crystal; space group; functional; result
NiCu; Pmma; DFT (r2SCAN); "elastic tensor component C11 335 GPa; elastic tensor component C12 121 GPa; elastic tensor component C13 114 GPa; elastic tensor component C22 279 GPa; elastic tensor component C23 158 GPa; elastic tensor component C33 287 GPa"
K2CrOF5; Cmcm; r2SCAN+U; "elastic tensor component C44 13.6 GPa; elastic tensor component C55 12.0 GPa; elastic tensor component C66 9.4 GPa"
LaGaSe2; C2; r2SCAN+rVV10; "elastic tensor component C44 37.2 GPa; elastic tensor component C55 36.9 GPa; elastic tensor component C66 26.9 GPa; elastic tensor component C15 -1.8 GPa; elastic tensor component C25 -2.4 GPa; elastic tensor component C35 -3.4 GPa"
Y3ScSb2; Immm; r2SCAN+rVV10; "elastic tensor component C11 102 GPa; elastic tensor component C12 46.6 GPa; elastic tensor component C13 36.3 GPa; elastic tensor component C22 98.1 GPa; elastic tensor component C23 48.7 GPa; elastic tensor component C33 141 GPa"
anti-Th3P4-type Tb4Bi3; -; r2SCAN+rVV10; "elastic tensor component C11 124 GPa; elastic tensor component C12 34.8 GPa; elastic tensor component C44 26.3 GPa"
Hf3Zr2Ni2; C2/m; DFT (r2SCAN); "elastic tensor component C11 195 GPa; elastic tensor component C12 80.8 GPa; elastic tensor component C13 96.0 GPa; elastic tensor component C22 189 GPa; elastic tensor component C23 92.9 GPa; elastic tensor component C33 191 GPa"
Y4SnTe3; Cmmm; r2SCAN+rVV10; "elastic tensor component C11 109 GPa; elastic tensor component C12 15.9 GPa; elastic tensor component C13 64.3 GPa; elastic tensor component C22 157 GPa; elastic tensor component C23 17.3 GPa; elastic tensor component C33 110 GPa"
KBC9N3F5; P2_1/c; DFT (r2SCAN); "elastic tensor component C44 3.1 GPa; elastic tensor component C55 5.2 GPa; elastic tensor component C66 4.1 GPa; elastic tensor component C15 3.1 GPa; elastic tensor component C25 1.0 GPa; elastic tensor component C35 0.5 GPa"
MnHfO4; P2/c; r2SCAN+U; "elastic tensor component C11 394 GPa; elastic tensor component C12 145 GPa; elastic tensor component C13 166 GPa; elastic tensor component C22 255 GPa; elastic tensor component C23 85.0 GPa; elastic tensor component C33 426 GPa"
ZnCr2O6; C2/m; r2SCAN+U; "elastic tensor component C11 67.4 GPa; elastic tensor component C12 27.3 GPa; elastic tensor component C13 21.3 GPa; elastic tensor component C22 164 GPa; elastic tensor component C23 87.3 GPa; elastic tensor component C33 90.1 GPa"
MnFeF4; P2_1/c; r2SCAN+U; "elastic tensor component C44 46.2 GPa; elastic tensor component C55 28.2 GPa; elastic tensor component C66 61.8 GPa; elastic tensor component C15 13.2 GPa; elastic tensor component C25 -3.3 GPa; elastic tensor component C35 10.6 GPa"
Pt2TiS6; C2/m; r2SCAN+rVV10; "elastic tensor component C44 42.9 GPa; elastic tensor component C55 10.8 GPa; elastic tensor component C66 8.8 GPa; elastic tensor component C15 -0.3 GPa; elastic tensor component C25 2.8 GPa; elastic tensor component C35 14.2 GPa"
La2Ag5Al3; P-4m2; DFT (r2SCAN); "elastic tensor component C11 95.9 GPa; elastic tensor component C12 55.3 GPa; elastic tensor component C13 68.4 GPa; elastic tensor component C33 106 GPa; elastic tensor component C44 21.7 GPa; elastic tensor component C66 26.8 GPa"
Rb2UOs3O12; C2; DFT (r2SCAN); "elastic tensor component C11 240 GPa; elastic tensor component C12 78.4 GPa; elastic tensor component C13 45.8 GPa; elastic tensor component C22 250 GPa; elastic tensor component C23 44.2 GPa; elastic tensor component C33 168 GPa"
C11H16Cl2CuN4; P-1; r2SCAN+rVV10; "elastic tensor component C11 31.5 GPa; elastic tensor component C12 14.3 GPa; elastic tensor component C13 12.6 GPa; elastic tensor component C22 38.4 GPa; elastic tensor component C23 28.6 GPa; elastic tensor component C33 41.3 GPa"
Ca2Rh3Bi; R-3m; DFT (r2SCAN); "elastic tensor component C11 171 GPa; elastic tensor component C12 61.9 GPa; elastic tensor component C13 82.5 GPa; elastic tensor component C33 205 GPa; elastic tensor component C44 35.8 GPa; elastic tensor component C14 13.9 GPa"
MgAu8In2; Immm; DFT (r2SCAN); "elastic tensor component C44 27.9 GPa; elastic tensor component C55 23.5 GPa; elastic tensor component C66 24.9 GPa"
AgNbO3; R3c; DFT (r2SCAN); "elastic tensor component C11 217 GPa; elastic tensor component C12 126 GPa; elastic tensor component C13 103 GPa; elastic tensor component C33 213 GPa; elastic tensor component C44 26.3 GPa; elastic tensor component C14 16.1 GPa"
Ca2InGe; P2_1/m; DFT (r2SCAN); "elastic tensor component C44 37.8 GPa; elastic tensor component C55 22.1 GPa; elastic tensor component C66 35.7 GPa; elastic tensor component C15 -8.2 GPa; elastic tensor component C25 0.6 GPa; elastic tensor component C35 3.9 GPa"
Tl6SBr4; P4/mnc; r2SCAN+rVV10; "elastic tensor component C11 31.0 GPa; elastic tensor component C12 13.3 GPa; elastic tensor component C13 12.7 GPa; elastic tensor component C33 43.2 GPa; elastic tensor component C44 11.2 GPa; elastic tensor component C66 13.3 GPa"
VNi6Sb; P4/mmm; DFT (r2SCAN); "elastic tensor component C11 300 GPa; elastic tensor component C12 157 GPa; elastic tensor component C13 166 GPa; elastic tensor component C33 271 GPa; elastic tensor component C44 90.5 GPa; elastic tensor component C66 122 GPa"
La3GaO6; Cmc2_1; DFT (r2SCAN); "elastic tensor component C44 46.8 GPa; elastic tensor component C55 40.5 GPa; elastic tensor component C66 34.5 GPa"
HfZrRu2; Fm-3m; DFT (r2SCAN); "elastic tensor component C11 388 GPa; elastic tensor component C12 108 GPa; elastic tensor component C44 78.5 GPa"
YRh3As; I4mm; DFT (r2SCAN); "elastic tensor component C11 213 GPa; elastic tensor component C12 138 GPa; elastic tensor component C13 137 GPa; elastic tensor component C33 269 GPa; elastic tensor component C44 51.7 GPa; elastic tensor component C66 84.2 GPa"